Computed values

| crystal | system | method | remark | total energy relative to the wurtzite structure [meV per formula unit] |
|---|---|---|---|---|
| zinc blende AlN co-doped with 12.5% Ga and 12.5% Lu on the cation sites | fully relaxed Al₃₆Ga₆Lu₆N₄₈ supercell, one special quasi-random structure | HSE06 on r2SCAN+rVV10 geometries | not checked against measurements | 53.5 |